Simulation summary

Within r²SCAN+rVV10, GeSb$_4$S$_7$ (P$\bar{3}$m1) is found to have an electron band mass of 0.29 m_e.